First-principles data

QSGW run on BP (boron monophosphide) (R3̄m) finished: calculated band gap Eg = 1.55 eV [measured: BP (zinc blende, F-43m): band gap = 2.0 eV]